First-principles data

Pb7S3Se4 [C2/m, no. 12], neutral S-site vacancy (site 2 of 2), supercell size: 28 atoms by DFT (r2SCAN) -> mean radial displacement of the defect's first coordination shell (positive outward) -0.037 Å, largest host-atom relaxation distance 0.164 Å